Calculated properties

At the CAM-B3LYP level, CdHgZn5Te7 (R3m) shows a computed electronic band gap of 3.60 eV.